DFT results

Q: What does DFT (r2SCAN) give for MoCd3N4 (space group Pmn21, No. 31)?
A: The lowest Γ-point phonon frequency excluding acoustic modes (imaginary reported as negative) is 63.07 1/cm.

Task: estimate the DFT (r2SCAN) result for MgZn5O6 (space group P-3m1) (at 3 GPa).
Answer: lowest Γ-point phonon frequency excluding acoustic modes (imaginary reported as negative) 70.95 1/cm, relative permittivity εr (electronic contribution, averaged over directions) 4.359, directionally averaged long-wavelength refractive index 2.088 and extraordinary minus ordinary refractive index -0.018

Q: What does PET-OMat-S (machine-learned potential) give for ε-tantalum(III) nitride (space group P-62m, No. 189) (+1.6% biaxial strain in the (0001) plane)?
A: The lowest Γ-point phonon frequency excluding acoustic modes (imaginary reported as negative) is 151.9 1/cm.

Q: What does SevenNet-0+D3(BJ) (machine-learned potential) give for BiTeF (space group P3m1, No. 156) (+0.8% uniaxial strain along [11-20]) (remark: doubtful: it relaxed to a cell whose proportions differ from the given one's by over 8%)?
A: The lowest Γ-point phonon frequency excluding acoustic modes (imaginary reported as negative) is 80.38 1/cm.